Hf6NiGa2 [P-62m], -1.5% uniaxial strain along [0001] by PET-OMat-S (machine-learned potential) => cell volume per atom 19 Å3/atom
Hf2Al2C3 [C2/m] by MACE-MPA-0 (machine-learned potential) => cell volume per atom 13 Å3/atom
Pt3SSe5 [P31m] by DFT-LDA (remark: doubtful: it relaxed to a cell whose proportions differ from the given one's by over 8%) => cell volume per atom 19 Å3/atom
ordered Mg0.2Zn0.4Hg0.4Te [Cm] by GGA-PBEsol => cell volume per atom 32 Å3/atom
Ca2RuPdZn [Imm2] by r2SCAN meta-GGA => cell volume per atom 21 Å3/atom
La2NiAlO6 [R-3], spins ferromagnetic by GGA-PBEsol => cell volume per atom 11 Å3/atom
TaNb2Ru8Co [Cm], -1% biaxial strain in the (001) plane by MACE-MPA-0 (machine-learned potential) => cell volume per atom 15 Å3/atom
Sn2Si7C [R3m] by PET-OMat-S (machine-learned potential) => cell volume per atom 21 Å3/atom
ordered Rb0.5Na0.5PbSb0.25As0.75 [Cm] by SevenNet-l3i5 (machine-learned potential) => cell volume per atom 35 Å3/atom
2H-WTe2 [P63/mmc] by rev-vdW-DF2 => cell volume per atom 25 Å3/atom
HfWO5 [C2/m], Cm order with 86% unlike pairs by SevenNet-0 (machine-learned potential) => cell volume per atom 15 Å3/atom
ordered ZrBr2.5Cl0.5 [Amm2] by HSE06+D3(BJ) => cell volume per atom 29 Å3/atom